Computed values

- (101) surface of α-cristobalite SiO₂ with 4.9 Q³ silanols/nm², band of the antisymmetric deformation of CH3 bonded to two Al (2 modes per cell) at the reacting site after the step O-SiMe3* + Al2Me6 → O-Al2Me5* + SiMe4 (earlier: SiMe3(NMe2) binds at O-H and loses NMe2 as HNMe2), 1.6 nm² surface cell: r2SCAN+rVV10 (remark: such values missed their lab check in r2SCAN+rVV10; the product may have lower forms) harmonic band position averaged over modes with intensities as weights 1418 1/cm, harmonic vibrational frequency upon H-to-D isotopic substitution 1031 1/cm